Relaxed structures from a DFT study of Ti on Mg's site in MgZn3Se4 (P-43m)

They can include metastable forms and reference structures, such as a clean host or a free molecule. Learned potentials proposed many of the starting structures, and made any amorphous part.

A periodic cell (Mg5Se24TiZn18, charge +2), relaxed in HSE06:
48
Lattice="-5.7376 -5.7376 5.7376 -5.7376 5.7376 5.7376 -5.7376 0 -11.4751" pbc="T T T"
Zn -8.639 0.087 -8.572
Se -7.218 1.489 -7.176
Zn -8.554 -2.83 -5.81
Mg -5.749 0.006 -5.696
Zn -8.573 2.853 -5.647
Se -10.079 -4.33 -4.347
Se -7.226 -1.494 -4.271
Se -10.008 1.448 -4.277
Zn -2.918 -0.077 -2.912
Zn -8.596 -0.014 -2.862
Zn -5.735 2.848 -2.853
Zn -11.534 -2.828 -2.821
Zn -11.376 2.854 -2.844
Se -7.218 -4.274 -1.498
Se -9.995 -1.501 -1.485
Se -4.307 -1.455 -1.463
Se -12.911 1.489 -1.496
Se -7.215 1.462 -1.47
Se -10.016 4.295 -1.444
Zn -8.605 -2.902 -0.003
Mg -11.436 0.002 -0.023
Mg -5.777 0.001 0.018
Zn -8.604 2.856 -0.003
Se -1.396 -1.38 1.394
Se -7.195 4.295 1.439
Se -9.993 -4.274 1.492
Se -12.905 -1.455 1.457
Se -7.215 -1.503 1.481
Se -9.994 1.462 1.463
Se -4.3 1.489 1.487
Zn -5.674 -2.829 2.814
Zn -11.474 2.847 2.845
Zn -5.83 2.857 2.838
Zn -14.293 -0.078 2.906
Zn -8.612 -0.014 2.855
Se -4.251 -1.456 4.246
Se -7.131 -4.33 4.341
Se -9.986 -1.491 4.265
Se -7.199 1.449 4.268
Zn -8.636 2.852 5.638
Ti -5.74 -5.721 5.738
Mg -11.463 0.007 5.692
Mg -5.735 -0.009 5.732
Zn -8.657 -2.828 5.802
Se -7.219 -1.454 7.22
Se -9.989 1.489 7.171
Zn -8.567 0.086 8.562
Se -10.08 -1.375 10.079

A periodic cell (Mg5Se24TiZn18, charge +1, net moment 1 μB), relaxed in HSE06:
48
Lattice="-5.7376 -5.7376 5.7376 -5.7376 5.7376 5.7376 -5.7376 0 -11.4751" pbc="T T T"
Se -7.204 1.475 -7.195
Zn -8.576 -2.842 -5.775
Mg -5.734 0.007 -5.716
Zn -8.589 2.853 -5.697
Se -10.042 -4.269 -4.314
Se -7.209 -1.473 -4.274
Se -10.005 1.452 -4.272
Zn -8.599 -0.008 -2.864
Zn -2.883 -0.034 -2.882
Zn -11.427 2.858 -2.857
Zn -5.737 2.861 -2.861
Zn -11.502 -2.844 -2.846
Se -7.216 -4.27 -1.493
Se -10.002 -1.48 -1.473
Se -4.284 -1.461 -1.465
Se -12.93 1.477 -1.48
Se -7.207 1.467 -1.468
Se -10.012 4.285 -1.46
Zn -8.604 -2.884 -0.004
Mg -11.457 0.002 -0.011
Mg -5.754 0.002 0.005
Zn -8.604 2.866 -0.004
Se -9.993 -4.27 1.486
Se -12.926 -1.462 1.459
Se -7.207 -1.481 1.467
Se -10.001 1.467 1.461
Se -4.28 1.477 1.472
Se -7.198 4.284 1.455
Zn -5.705 -2.844 2.838
Zn -14.326 -0.035 2.874
Zn -8.61 -0.008 2.856
Zn -2.876 0.043 2.877
Zn -11.472 2.861 2.853
Zn -5.78 2.859 2.851
Se -7.167 -4.269 4.307
Se -10.002 -1.471 4.267
Se -4.255 -1.454 4.251
Se -7.203 1.452 4.265
Se -4.306 4.283 4.307
Ti -5.74 -5.731 5.739
Mg -11.477 0.007 5.712
Mg -5.737 -0.005 5.735
Zn -8.622 2.851 5.688
Zn -8.633 -2.842 5.766
Se -7.218 -1.454 7.218
Se -10.004 1.474 7.189
Se -7.171 4.279 7.166
Zn -8.596 0.041 8.592

A periodic cell (Mg5Se24TiZn18, net moment 2 μB), relaxed in HSE06 with forces of up to 0.14 eV/Å left:
48
Lattice="-5.7376 -5.7376 5.7376 -5.7376 5.7376 5.7376 -5.7376 0 -11.4751" pbc="T T T"
Se -7.195 1.462 -7.213
Zn -8.598 -2.861 -5.738
Mg -5.732 0.002 -5.748
Zn -8.599 2.863 -5.747
Se -9.997 -4.261 -4.265
Se -7.193 -1.455 -4.278
Se -10.007 1.47 -4.274
Zn -11.468 -2.861 -2.867
Zn -5.735 -2.866 -2.872
Zn -8.605 -0.001 -2.873
Zn -2.875 0.002 -2.879
Zn -11.477 2.862 -2.866
Se -7.196 -4.268 -1.461
Se -10.012 -1.453 -1.459
Se -4.265 -1.467 -1.47
Se -12.942 1.461 -1.461
Se -7.202 1.469 -1.47
Se -10.007 4.272 -1.474
Zn -8.605 -2.865 -0.004
Mg -11.478 0.003 0.007
Mg -5.733 0.002 -0.011
Zn -8.605 2.871 -0.004
Se -10.015 -4.268 1.455
Se -12.945 -1.466 1.463
Se -7.199 -1.455 1.453
Se -10.007 1.47 1.464
Se -4.267 1.461 1.454
Se -7.204 4.271 1.468
Zn -11.474 -2.866 2.865
Zn -5.739 -2.86 2.859
Zn -14.335 0.002 2.872
Zn -8.605 -0.002 2.866
Zn -2.874 -0.006 2.872
Zn -5.731 2.862 2.859
Se -7.211 -4.26 4.257
Se -10.018 -1.455 4.272
Se -4.277 -1.464 4.276
Se -7.202 1.471 4.267
Ti -5.737 -5.732 5.735
Zn -8.61 -2.861 5.729
Mg -11.48 0.001 5.743
Mg -5.737 0.007 5.735
Zn -8.61 2.862 5.739
Se -7.195 -1.465 7.194
Se -10.015 1.462 7.206
Se -7.209 4.264 7.209
Zn -8.598 -0.006 8.596
Se -10 -1.472 9.999

A periodic cell (Mg5Se24TiZn18, charge -2), relaxed in HSE06:
48
Lattice="-5.7376 -5.7376 5.7376 -5.7376 5.7376 5.7376 -5.7376 0 -11.4751" pbc="T T T"
Se -7.056 -1.287 -10.152
Se -7.17 1.534 -7.206
Zn -9.24 -3.575 -6.28
Mg -11.356 0.034 -5.85
Zn -8.618 2.907 -5.763
Mg -5.853 -0.028 -5.688
Se -12.8 -1.501 -4.404
Se -7.312 -1.52 -4.318
Se -9.987 1.51 -4.274
Se -9.956 -4.295 -4.038
Zn -14.19 -0.046 -3.011
Zn -5.849 -2.775 -2.867
Zn -8.531 0.005 -2.904
Zn -3.032 -0.037 -2.919
Zn -11.469 2.969 -2.948
Zn -11.418 -2.803 -2.817
Se -12.838 1.448 -1.58
Se -15.673 -1.393 -1.525
Se -7.215 -4.222 -1.381
Se -4.34 -1.463 -1.421
Se -9.998 -1.366 -1.429
Se -7.2 1.511 -1.439
Se -10.042 4.271 -1.396
Mg -11.482 0.071 0.031
Zn -8.63 2.867 0.041
Zn -8.588 -2.738 0.074
Mg -5.809 -0.009 0.08
Se -10.078 -4.236 1.408
Se -4.294 1.548 1.42
Se -12.953 -1.425 1.485
Se -10.049 1.523 1.534
Se -7.222 4.295 1.487
Se -7.152 -1.504 1.563
Zn -8.561 0.005 2.802
Zn -2.786 0.104 2.772
Zn -11.474 -2.843 2.875
Zn -5.71 2.906 2.903
Zn -14.308 -0.027 3.011
Zn -5.184 -3.623 3.499
Se -4.155 -1.303 4.143
Se -7.463 -4.288 4.196
Se -10.049 -1.377 4.254
Se -7.197 1.507 4.262
Ti -5.585 -5.416 5.556
Zn -8.656 -2.803 5.69
Zn -8.525 2.98 5.73
Mg -11.484 0.049 5.778
Se -9.879 1.449 7.101

A periodic cell (Mg5Se24TiZn18, charge -4, net moment 2 μB), relaxed in HSE06 with forces of up to 0.15 eV/Å left:
48
Lattice="-5.7376 -5.7376 5.7376 -5.7376 5.7376 5.7376 -5.7376 0 -11.4751" pbc="T T T"
Se -7.091 1.463 -7.237
Se -9.977 4.007 -7.103
Zn -9.318 -3.346 -6.193
Mg -11.427 -0.074 -5.778
Mg -5.806 -0.098 -5.732
Zn -8.562 2.708 -5.696
Se -12.662 4.498 -4.512
Se -7.289 -1.517 -4.298
Se -10.005 1.395 -4.211
Se -9.91 -4.357 -4.001
Zn -11.46 -2.816 -2.963
Zn -2.971 0.016 -2.981
Zn -11.502 2.95 -2.979
Zn -5.82 -2.818 -2.882
Zn -8.547 -0.047 -2.849
Se -4.288 -1.438 -1.538
Se -12.864 1.557 -1.51
Se -7.156 -4.25 -1.36
Se -10.037 -1.414 -1.438
Se -7.166 1.471 -1.44
Se -9.996 4.182 -1.391
Zn -8.588 -2.759 0.022
Mg -5.749 -0.069 0.022
Mg -11.545 0.057 -0.022
Zn -8.582 2.831 0.079
Se -10.085 -4.237 1.348
Se -4.254 1.497 1.326
Se -12.945 -1.472 1.482
Se -7.17 -1.494 1.506
Se -10.057 1.459 1.507
Se -7.15 4.28 1.487
Zn -2.692 0.099 2.655
Zn -8.58 -0.03 2.814
Zn -11.458 -2.857 2.866
Zn -5.658 2.791 2.873
Zn -14.294 -0.059 3.051
Zn -5.28 -3.43 3.465
Se -4.161 -1.185 4.06
Se -7.459 -4.25 4.164
Se -7.178 1.433 4.231
Se -10.049 -1.398 4.261
Ti -5.428 -5.34 5.398
Zn -8.418 3.049 5.632
Zn -8.551 -2.761 5.721
Mg -11.381 0.089 5.844
Se -9.867 1.679 6.981
Se -7.205 -1.402 7.201
Zn -9.304 0.469 9.151

A periodic cell (Mg5Se24TiZn18, charge -3, net moment 3 μB), relaxed in HSE06:
48
Lattice="-5.7376 -5.7376 5.7376 -5.7376 5.7376 5.7376 -5.7376 0 -11.4751" pbc="T T T"
Se -7.041 -1.28 -10.161
Se -7.168 1.536 -7.226
Zn -9.253 -3.612 -6.274
Mg -11.371 0.03 -5.837
Zn -8.637 2.912 -5.788
Mg -5.858 -0.031 -5.73
Se -7.286 -1.508 -4.308
Se -9.989 1.51 -4.272
Se -9.917 -4.305 -3.998
Zn -11.499 2.968 -2.96
Zn -5.836 -2.778 -2.854
Zn -14.231 -0.097 -2.949
Zn -8.538 0.011 -2.913
Zn -3.042 -0.015 -2.935
Zn -11.394 -2.823 -2.83
Se -12.835 1.431 -1.572
Se -15.725 -1.402 -1.483
Se -4.324 -1.465 -1.428
Se -9.997 -1.35 -1.428
Se -7.192 1.51 -1.45
Se -10.042 4.245 -1.397
Se -7.176 -4.214 -1.339
Mg -11.497 0.059 0.04
Zn -8.622 2.86 0.041
Zn -8.59 -2.728 0.066
Mg -5.791 -0.009 0.057
Se -10.103 -4.228 1.363
Se -4.282 1.532 1.394
Se -7.161 -1.471 1.545
Se -12.974 -1.423 1.493
Se -10.052 1.516 1.528
Se -7.227 4.285 1.492
Zn -8.564 0.016 2.82
Zn -2.779 0.086 2.751
Zn -11.477 -2.836 2.852
Zn -5.676 2.901 2.904
Zn -14.302 -0.016 3.053
Zn -5.184 -3.616 3.506
Se -7.479 -4.275 4.138
Se -4.158 -1.272 4.146
Se -10.067 -1.371 4.249
Se -7.195 1.513 4.26
Ti -5.603 -5.344 5.574
Zn -8.644 -2.822 5.653
Mg -11.465 0.044 5.819
Zn -8.507 2.994 5.754
Se -7.081 -1.513 7.079
Se -9.846 1.434 7.114

A periodic cell (Mg5Se24TiZn18, charge -1, net moment 3 μB), relaxed in HSE06 with forces of up to 0.25 eV/Å left:
48
Lattice="-5.7376 -5.7376 5.7376 -5.7376 5.7376 5.7376 -5.7376 0 -11.4751" pbc="T T T"
Se -7.233 1.461 -7.231
Zn -8.586 -2.843 -5.774
Mg -5.737 0.023 -5.786
Zn -8.657 2.885 -5.79
Ti -11.3 -5.538 -5.565
Se -7.172 -1.437 -4.295
Se -10.016 1.462 -4.284
Se -9.861 -4.131 -4.128
Zn -5.741 -2.864 -2.864
Zn -11.506 -2.841 -2.856
Zn -8.608 -0.002 -2.889
Zn -2.867 0.019 -2.876
Zn -11.523 2.878 -2.92
Se -4.262 -1.476 -1.477
Se -12.948 1.455 -1.485
Se -7.199 1.458 -1.475
Se -10.026 4.245 -1.475
Se -7.179 -4.286 -1.442
Se -10.023 -1.427 -1.45
Zn -8.604 -2.857 -0.017
Mg -11.501 0.017 0.01
Mg -5.721 -0.013 -0.017
Zn -8.608 2.863 -0.007
Se -10.022 -4.261 1.424
Se -4.264 1.445 1.437
Se -12.953 -1.483 1.45
Se -7.197 -1.459 1.455
Se -10.018 1.466 1.467
Se -7.216 4.25 1.468
Zn -11.475 -2.873 2.849
Zn -2.854 -0.056 2.808
Zn -5.777 -2.912 2.885
Zn -14.326 -0.038 2.89
Zn -8.605 -0.006 2.869
Zn -5.711 2.858 2.87
Se -7.187 -4.331 4.282
Se -10.019 -1.469 4.267
Se -4.287 -1.468 4.252
Se -7.208 1.46 4.268
Se -4.352 4.292 4.303
Zn -8.586 -2.913 5.693
Mg -5.744 -0.008 5.729
Mg -11.471 -0.022 5.769
Zn -8.6 2.866 5.765
Se -7.166 4.296 7.126
Se -7.225 -1.466 7.186
Se -10.022 1.447 7.218
Zn -8.656 -0.053 8.632

A periodic cell (Mg5Se24TiZn18, charge +2), relaxed in DD-RSH-CAM:
48
Lattice="-5.7376 -5.7376 5.7376 -5.7376 5.7376 5.7376 -5.7376 0 -11.4751" pbc="T T T"
Zn -8.639 0.085 -8.571
Se -7.211 1.479 -7.171
Zn -8.553 -2.832 -5.809
Mg -5.749 0.006 -5.694
Zn -8.573 2.852 -5.649
Se -10.086 -4.34 -4.354
Se -7.219 -1.486 -4.277
Se -10.016 1.442 -4.285
Zn -2.918 -0.075 -2.912
Zn -8.597 -0.012 -2.861
Zn -5.736 2.85 -2.854
Zn -11.533 -2.83 -2.821
Zn -11.378 2.853 -2.844
Se -7.21 -4.279 -1.491
Se -10.001 -1.493 -1.479
Se -4.312 -1.446 -1.454
Se -12.905 1.479 -1.488
Se -7.208 1.458 -1.463
Se -10.025 4.304 -1.437
Zn -8.605 -2.9 -0.003
Mg -11.433 0.002 -0.022
Mg -5.779 0.002 0.017
Zn -8.604 2.86 -0.003
Se -12.899 -1.446 1.448
Se -1.389 -1.374 1.386
Se -7.186 4.303 1.433
Se -10.001 -4.279 1.485
Se -7.209 -1.495 1.474
Se -10.001 1.458 1.456
Se -4.306 1.479 1.48
Zn -5.675 -2.831 2.814
Zn -11.473 2.849 2.847
Zn -5.828 2.856 2.837
Zn -14.293 -0.076 2.906
Zn -8.612 -0.011 2.855
Se -7.124 -4.34 4.348
Se -9.993 -1.483 4.271
Se -4.259 -1.453 4.255
Se -7.191 1.442 4.276
Zn -8.636 2.851 5.64
Ti -5.74 -5.723 5.738
Mg -11.463 0.007 5.691
Mg -5.735 -0.011 5.732
Zn -8.658 -2.83 5.8
Se -7.211 -1.451 7.211
Se -9.997 1.479 7.165
Zn -8.567 0.084 8.562
Se -10.087 -1.369 10.086

A periodic cell (Mg5Se24TiZn18, charge +1, net moment 1 μB), relaxed in DD-RSH-CAM with forces of up to 0.13 eV/Å left:
48
Lattice="-5.7376 -5.7376 5.7376 -5.7376 5.7376 5.7376 -5.7376 0 -11.4751" pbc="T T T"
Se -7.194 1.464 -7.189
Se -10.048 4.291 -7.16
Zn -8.578 -2.844 -5.774
Mg -5.731 0.006 -5.717
Zn -8.589 2.85 -5.7
Se -10.047 -4.28 -4.321
Se -7.2 -1.465 -4.284
Se -10.013 1.444 -4.279
Zn -8.598 -0.007 -2.864
Zn -2.883 -0.03 -2.883
Zn -11.431 2.856 -2.858
Zn -5.737 2.864 -2.863
Zn -11.501 -2.847 -2.848
Se -7.206 -4.276 -1.483
Se -10.012 -1.472 -1.465
Se -4.287 -1.453 -1.455
Se -12.923 1.466 -1.468
Se -7.2 1.463 -1.462
Se -10.022 4.292 -1.456
Zn -8.604 -2.882 -0.004
Mg -11.456 0.002 -0.007
Mg -5.755 0.002 0.002
Zn -8.605 2.869 -0.004
Se -12.923 -1.453 1.449
Se -7.189 4.29 1.45
Se -10.002 -4.276 1.477
Se -7.197 -1.474 1.46
Se -10.009 1.463 1.455
Se -4.288 1.467 1.461
Zn -5.706 -2.846 2.841
Zn -14.326 -0.03 2.875
Zn -8.611 -0.007 2.856
Zn -2.876 0.042 2.876
Zn -11.471 2.864 2.855
Zn -5.777 2.858 2.852
Se -7.162 -4.279 4.314
Se -10.011 -1.463 4.278
Se -4.264 -1.446 4.26
Se -7.196 1.443 4.271
Ti -5.74 -5.728 5.738
Mg -11.479 0.006 5.713
Mg -5.737 -0.004 5.736
Zn -8.621 2.848 5.69
Zn -8.632 -2.843 5.765
Se -7.209 -1.447 7.21
Se -10.014 1.463 7.182
Se -7.164 4.288 7.158
Zn -8.596 0.041 8.593

A periodic cell (Mg5Se24TiZn18, net moment 2 μB), relaxed in DD-RSH-CAM:
48
Lattice="-5.7376 -5.7376 5.7376 -5.7376 5.7376 5.7376 -5.7376 0 -11.4751" pbc="T T T"
Se -7.187 1.454 -7.207
Zn -8.591 -2.855 -5.738
Mg -5.731 0.001 -5.748
Zn -8.593 2.857 -5.744
Se -9.982 -4.247 -4.25
Se -7.184 -1.447 -4.282
Se -10.012 1.463 -4.279
Zn -11.468 -2.855 -2.861
Zn -5.735 -2.867 -2.872
Zn -8.604 0 -2.872
Zn -2.881 0.002 -2.886
Zn -11.474 2.856 -2.86
Se -7.187 -4.272 -1.453
Se -4.273 -1.461 -1.465
Se -10.015 -1.444 -1.45
Se -12.936 1.452 -1.453
Se -7.196 1.463 -1.465
Se -10.012 4.278 -1.466
Zn -8.605 -2.865 -0.004
Mg -11.477 0.003 0.009
Mg -5.733 0.002 -0.013
Zn -8.605 2.87 -0.004
Se -10.023 -4.272 1.447
Se -7.196 -1.446 1.444
Se -4.273 1.453 1.446
Se -12.937 -1.461 1.459
Se -10.013 1.464 1.459
Se -7.199 4.276 1.46
Zn -11.475 -2.867 2.865
Zn -5.739 -2.854 2.853
Zn -14.329 0.003 2.879
Zn -8.606 0 2.865
Zn -2.88 -0.003 2.877
Zn -5.733 2.857 2.853
Se -7.226 -4.247 4.242
Se -4.285 -1.46 4.285
Se -10.027 -1.446 4.276
Se -7.197 1.463 4.272
Ti -5.737 -5.732 5.735
Zn -8.617 -2.855 5.729
Mg -11.481 0.001 5.743
Mg -5.737 0.009 5.735
Zn -8.616 2.857 5.736
Se -7.186 -1.461 7.185
Se -10.023 1.454 7.2
Se -7.224 4.249 7.223
Zn -8.592 -0.003 8.591
Se -9.986 -1.487 9.984

A periodic cell (Mg5Se24TiZn18, charge -2), relaxed in DD-RSH-CAM:
48
Lattice="-5.7376 -5.7376 5.7376 -5.7376 5.7376 5.7376 -5.7376 0 -11.4751" pbc="T T T"
Se -7.155 1.539 -7.212
Zn -9.224 -3.529 -6.266
Mg -11.368 0.044 -5.833
Zn -8.612 2.899 -5.766
Mg -5.86 -0.033 -5.704
Se -12.807 -1.498 -4.398
Se -7.313 -1.529 -4.339
Se -9.993 1.514 -4.278
Se -9.951 -4.3 -4.03
Zn -14.211 -0.039 -2.983
Zn -5.852 -2.791 -2.879
Zn -8.543 -0.002 -2.916
Zn -3.033 -0.035 -2.93
Zn -11.466 2.971 -2.936
Zn -11.402 -2.791 -2.816
Se -12.83 1.45 -1.566
Se -15.684 -1.421 -1.522
Se -7.204 -4.231 -1.371
Se -4.36 -1.452 -1.436
Se -9.986 -1.359 -1.404
Se -7.196 1.483 -1.443
Se -10.038 4.274 -1.384
Mg -11.481 0.07 0.033
Zn -8.622 2.853 0.036
Zn -8.581 -2.754 0.087
Mg -5.804 -0.012 0.079
Se -1.331 -1.302 1.329
Se -10.099 -4.253 1.394
Se -4.292 1.543 1.4
Se -12.945 -1.422 1.478
Se -10.041 1.503 1.524
Se -7.216 4.297 1.476
Se -7.132 -1.506 1.57
Zn -8.551 0.001 2.818
Zn -2.783 0.122 2.765
Zn -11.477 -2.851 2.874
Zn -5.708 2.892 2.893
Zn -14.3 -0.029 3.017
Zn -5.195 -3.562 3.484
Se -7.463 -4.291 4.185
Se -4.162 -1.258 4.155
Se -10.063 -1.373 4.251
Se -7.191 1.508 4.273
Ti -5.597 -5.427 5.572
Zn -8.652 -2.797 5.676
Zn -8.543 2.983 5.721
Mg -11.48 0.048 5.78
Se -9.883 1.446 7.098

A periodic cell (Mg5Se24TiZn18, charge -2, net moment 2 μB), relaxed in DD-RSH-CAM with forces of up to 0.13 eV/Å left:
48
Lattice="-5.7376 -5.7376 5.7376 -5.7376 5.7376 5.7376 -5.7376 0 -11.4751" pbc="T T T"
Se -7.147 1.546 -7.202
Zn -9.224 -3.515 -6.267
Mg -11.379 0.053 -5.824
Zn -8.612 2.893 -5.76
Mg -5.858 -0.038 -5.7
Se -12.814 -1.493 -4.397
Se -7.319 -1.538 -4.346
Se -9.985 1.501 -4.269
Se -9.924 -4.273 -4.016
Zn -14.207 -0.023 -2.981
Zn -5.853 -2.788 -2.883
Zn -8.533 -0.011 -2.912
Zn -3.032 -0.029 -2.934
Zn -11.461 2.957 -2.927
Zn -11.402 -2.784 -2.816
Se -12.826 1.451 -1.546
Se -7.201 -4.226 -1.372
Se -4.358 -1.454 -1.442
Se -9.983 -1.362 -1.409
Se -7.193 1.487 -1.445
Se -10.038 4.272 -1.386
Mg -11.472 0.065 0.038
Zn -8.621 2.851 0.033
Zn -8.578 -2.75 0.085
Mg -5.811 -0.02 0.073
Se -10.095 -4.247 1.39
Se -1.369 -1.334 1.366
Se -4.298 1.54 1.387
Se -12.944 -1.424 1.478
Se -10.04 1.509 1.525
Se -7.219 4.297 1.474
Se -7.128 -1.514 1.573
Zn -8.553 -0.005 2.81
Zn -2.793 0.141 2.773
Zn -11.475 -2.851 2.871
Zn -5.712 2.884 2.882
Zn -14.294 -0.03 3.021
Zn -5.192 -3.541 3.485
Se -7.462 -4.265 4.16
Se -10.061 -1.373 4.246
Se -4.169 -1.24 4.16
Se -7.2 1.504 4.265
Ti -5.604 -5.453 5.592
Zn -8.649 -2.794 5.67
Zn -8.558 2.971 5.714
Mg -11.482 0.042 5.776
Se -9.893 1.44 7.097
Se -9.923 -1.44 9.923

A periodic cell (Mg5Se24TiZn18, charge -4, net moment 2 μB), relaxed in DD-RSH-CAM with forces of up to 0.13 eV/Å left:
48
Lattice="-5.7376 -5.7376 5.7376 -5.7376 5.7376 5.7376 -5.7376 0 -11.4751" pbc="T T T"
Se -7.015 -1.272 -10.061
Zn -8.561 0.054 -8.612
Se -7.057 1.464 -7.205
Se -9.893 -1.283 -7.142
Se -10.003 3.986 -7.087
Zn -9.106 -3.609 -6.424
Mg -5.774 -0.094 -5.674
Mg -11.442 -0.021 -5.694
Zn -8.502 2.746 -5.676
Se -12.908 -1.522 -4.299
Se -7.304 -1.515 -4.321
Se -9.952 1.444 -4.197
Se -9.841 -4.303 -4.145
Zn -2.848 0.093 -3.106
Zn -11.399 -2.845 -2.941
Zn -11.42 2.945 -2.874
Zn -5.848 -2.745 -2.837
Zn -8.486 -0.014 -2.837
Zn -5.729 2.85 -2.768
Se -4.203 -1.302 -1.707
Se -12.791 1.336 -1.7
Se -10.008 -1.426 -1.483
Se -9.929 4.278 -1.396
Se -7.095 -4.283 -1.305
Se -7.077 1.357 -1.333
Zn -8.583 -2.766 0.004
Mg -11.474 0.048 -0.036
Zn -8.524 2.817 0.04
Mg -5.638 -0.42 0.215
Se -4.811 -2.935 1.016
Se -10.09 -4.195 1.358
Se -4.286 1.422 1.399
Se -7.1 4.297 1.41
Se -12.878 -1.459 1.496
Se -10.135 1.573 1.471
Se -7.501 -1.325 1.584
Zn -8.836 0.091 2.92
Zn -5.756 2.767 2.88
Zn -14.204 0.02 3.005
Zn -5.039 -3.73 3.288
Se -7.361 -4.211 4.152
Se -7.271 1.434 4.342
Se -10.164 -1.357 4.393
Ti -5.559 -5.52 5.522
Zn -8.463 3.132 5.642
Zn -8.637 -2.808 5.698
Mg -11.081 0.31 6.185
Zn -9.36 -0.173 8.232

A periodic cell (Mg5Se24TiZn18, charge -3, net moment 3 μB), relaxed in DD-RSH-CAM:
48
Lattice="-5.7376 -5.7376 5.7376 -5.7376 5.7376 5.7376 -5.7376 0 -11.4751" pbc="T T T"
Se -7.052 -1.296 -10.149
Se -7.157 1.531 -7.221
Zn -9.242 -3.588 -6.267
Mg -11.376 0.039 -5.832
Zn -8.632 2.908 -5.785
Mg -5.864 -0.036 -5.731
Se -7.296 -1.519 -4.332
Se -9.993 1.505 -4.272
Se -9.914 -4.299 -3.997
Zn -11.494 2.97 -2.952
Zn -5.844 -2.78 -2.862
Zn -14.234 -0.087 -2.944
Zn -8.537 0.006 -2.918
Zn -3.044 -0.014 -2.942
Zn -11.391 -2.812 -2.828
Se -12.819 1.428 -1.559
Se -15.719 -1.419 -1.489
Se -4.336 -1.459 -1.43
Se -9.995 -1.343 -1.417
Se -7.187 1.499 -1.446
Se -10.044 4.252 -1.387
Se -7.169 -4.218 -1.332
Mg -11.494 0.057 0.044
Zn -8.621 2.856 0.041
Zn -8.583 -2.729 0.073
Mg -5.792 -0.015 0.06
Se -10.111 -4.236 1.351
Se -4.288 1.527 1.379
Se -12.967 -1.42 1.488
Se -10.055 1.508 1.528
Se -7.221 4.287 1.485
Se -7.137 -1.481 1.554
Zn -2.779 0.094 2.748
Zn -8.557 0.011 2.821
Zn -11.476 -2.84 2.851
Zn -5.679 2.895 2.899
Zn -14.297 -0.014 3.054
Zn -5.189 -3.59 3.494
Se -7.48 -4.268 4.131
Se -4.166 -1.251 4.158
Se -10.076 -1.364 4.25
Se -7.197 1.508 4.266
Ti -5.616 -5.366 5.582
Zn -8.643 -2.812 5.651
Zn -8.516 2.997 5.748
Mg -11.468 0.041 5.818
Se -7.076 -1.503 7.076
Se -9.856 1.429 7.099

A periodic cell (Mg5Se24TiZn18, charge -1, net moment 3 μB), relaxed in DD-RSH-CAM with forces of up to 0.14 eV/Å left:
48
Lattice="-5.7376 -5.7376 5.7376 -5.7376 5.7376 5.7376 -5.7376 0 -11.4751" pbc="T T T"
Se -7.23 1.461 -7.224
Zn -8.583 -2.837 -5.775
Mg -5.741 0.023 -5.786
Zn -8.649 2.885 -5.777
Ti -11.298 -5.55 -5.567
Se -7.164 -1.432 -4.301
Se -10.021 1.452 -4.289
Se -9.858 -4.128 -4.124
Zn -5.743 -2.866 -2.864
Zn -11.505 -2.833 -2.851
Zn -8.607 -0.004 -2.888
Zn -2.874 0.022 -2.884
Zn -11.511 2.877 -2.912
Zn -5.735 2.861 -2.885
Se -4.269 -1.469 -1.475
Se -7.194 1.448 -1.469
Se -12.939 1.454 -1.481
Se -10.031 4.25 -1.46
Se -7.175 -4.297 -1.439
Se -10.026 -1.419 -1.44
Zn -8.601 -2.859 -0.019
Mg -11.501 0.018 0.009
Mg -5.723 -0.015 -0.019
Zn -8.607 2.858 -0.006
Se -10.031 -4.264 1.413
Se -12.937 -1.478 1.448
Se -4.273 1.438 1.428
Se -7.195 -1.452 1.451
Se -10.027 1.461 1.459
Se -7.213 4.256 1.461
Zn -2.861 -0.047 2.814
Zn -5.773 -2.905 2.878
Zn -14.325 -0.044 2.892
Zn -8.607 0.001 2.867
Zn -5.716 2.853 2.863
Se -7.193 -4.32 4.277
Se -10.023 -1.461 4.271
Se -4.293 -1.462 4.256
Se -7.202 1.454 4.275
Se -4.337 4.281 4.293
Zn -8.593 -2.907 5.698
Mg -5.744 -0.01 5.73
Mg -11.473 -0.025 5.767
Zn -8.607 2.863 5.76
Se -7.174 4.286 7.141
Se -7.22 -1.46 7.181
Se -10.031 1.441 7.209
Zn -8.65 -0.044 8.626
